Calculated properties

monoclinic In2GeSiO7 [Cm], biaxially strained by -1.2% in the (010) plane; DFT (PBE); maximum distance from O to its first-shell neighbors 1.772 Å; strain along the (010) plane normal 1.361 %
Sr2HfTiO6 [I4/m], +3% biaxial strain in the (001) plane; MACE-MPA-0 (machine-learned potential); energy relative to the unstrained structure 20.22 meV per atom; mean in-plane stress σ∥ (positive = tensile) 7.933 GPa